We ran DFT (PBE) on L12 Ni3Pt (Pm-3m) and found that its Θ_D (elastic) is 387.7 K.
We ran DFT (PBEsol) on B2 CoFe (Pm3̄m) and found that its Θ_D (elastic) is 504.1 K.
We ran DFT (r2SCAN) on Ge₇Sn (Pmn2₁) and found that its Θ_D (elastic) is 330.8 K.
When B2 LuAu (Pm3̄m) is calculated with DFT (PBE), the Θ_D (elastic) is 196.2 K.
As measured, ZnSe (F-43m) has a Debye temperature of 273 K. We ran DFT (PBEsol) on 6H-ZnSe (P63mc) (started as P63mc) and found that its Θ_D (elastic) is 273.8 K.
When Ga₅AlP₅As (Cm) is calculated with MACE-MPA-0 (machine-learned potential), the Θ_D (elastic) is 349.8 K.
We ran PET-OMat-S (machine-learned potential) on MgMnO₂ (Cm) and found that its Θ_D (elastic) is 458.6 K.
When Ga₂AlP₃ (P3m1) is calculated with DFT (PBE), the Θ_D (elastic) is 455.9 K.
When TaP (I4₁md) is calculated with PET-OMat-S (machine-learned potential), the Θ_D (elastic) is 427.4 K.
We ran PET-OMAD-S (machine-learned potential) on InAl2SbAs2 (Imm2) and found that its Θ_D (elastic) is 267.2 K.
When SiSn (Pmma) is calculated with GFN1-xTB (tight binding), the Θ_D (elastic) is 251.5 K.
When InGa₂Al₃N₆ (P31m) is calculated with r²SCAN+D3(BJ), the Θ_D (elastic) is 678.7 K.
When TaVMo (P3m1) is calculated with optB88-vdW, the Θ_D (elastic) is 314.3 K.
When Ba₂SrSO₆ (Fm3̄m) is calculated with DFT (PBEsol), the Θ_D (elastic) is 455.0 K.
In experiments on HgTe (F-43m), the Debye temperature is 147.5 K. We ran PET-MAD-S 1.6 (machine-learned potential) on NaCl-type HgTe and found that its Θ_D (elastic) is 153.7 K.
We ran DFT (PBE) on Cd₂HgZnS₄ (P3m1) and found that its Θ_D (elastic) is 216.9 K.